[r²SCAN] La5Ni2In (I4/mcm, no. 140): N_5d(EF) of La in states/(eV·La atom) = 0.87, N_4f(EF) of La in states/(eV·La atom) = 0.092, N_3d(EF) of Ni in states/(eV·Ni atom) = 0.29, N_5s(EF) of In in states/(eV·In atom) = 0.030, N_5p(EF) of In in states/(eV·In atom) = 0.60
[r²SCAN] La7Pd5In6Ge3 (P-6, no. 174): average Bader charge of La = 1.46 e, average Bader charge of Pd = -1.08 e, average Bader charge of In = -0.29 e, average Bader charge of Ge = -1.01 e
[r2SCAN+U] MnAsO4 (Cmmm): As–O nearest-neighbor distance = 1.84 Å, Mn–O nearest-neighbor distance = 1.89 Å
[r²SCAN] Mn2Co2NiRhAl2 (P-4m2): reflectivity for light of wavelength 450 nm = 46 %, reflectivity for light of wavelength 550 nm = 52 %, reflectivity for light of wavelength 633 nm = 50 %, reflectivity for light of wavelength 650 nm = 50 %
[r2SCAN+rVV10] Sc4SbTe3 (I4/mmm, no. 139): real relative permittivity (n² − k²) at 633 nm = 4.0, ε″(633 nm) = 5.7
[r²SCAN] CaIrInSn (C2/m, no. 12): average imaginary part of the interband relative permittivity (800–2500 nm) = 25
[r²SCAN] Ag15InGa4 (P4/mmm): small-sphere absorption in water over the 400–700 nm range = 26 μm²/μm³, small-sphere absorption in water over the 700–1350 nm range = 1.3 μm²/μm³
[r2SCAN+U] Cu3Cr2O8 (P-1, no. 2): n(Cu 3d) per atom summed over filled states = 9.2, normalized first moment of the occupied Cu 3d projected density of states about the VBM = -4.36 eV, n(Cr 3d) per atom summed over filled states = 3.9, normalized first moment of the occupied Cr 3d projected density of states about the VBM = -5.02 eV, n(O 2p) per atom summed over filled states = 4.9, normalized first moment of the occupied O 2p projected density of states about the VBM = -4.50 eV
[r²SCAN] MgNb5O8 (P4/m): real relative permittivity (n² − k²) at 633 nm = 11, ε″(633 nm) = 9.6
[r²SCAN] Y3Al5 (Pnma): N_4d(EF) of Y in states/(eV·Y atom) = 0.75, N_3p(EF) of Al in states/(eV·Al atom) = 0.32
[r²SCAN] Ti2Mn3Al (P6_3/mmc, no. 194): reflectivity for light of wavelength 450 nm = 53 %, reflectivity for light of wavelength 550 nm = 56 %, reflectivity for light of wavelength 633 nm = 59 %, reflectivity for light of wavelength 650 nm = 59 %
[r²SCAN] La3BeInS7 (P63): average Bader charge of La = 1.95 e, average Bader charge of Be = 1.68 e, average Bader charge of In = 1.37 e, average Bader charge of S = -1.27 e